Computed values

compound & symmetry & theory & result \\
\hline
Pb₂CaO₂Cl₂ & C2/m & optB86b-vdW & calculated density 5.86 g/cm³; energy relative to competing phases -14 meV/atom \\
Bi₃Pd₁₂Mn & Im3̄m & DFT-r2SCAN & calculated density 12.24 g/cm³; energy relative to competing phases -2 meV/atom; cohesive energy of the solid 3.98 eV per atom; DOS(E_F) 0.34 per eV per atom \\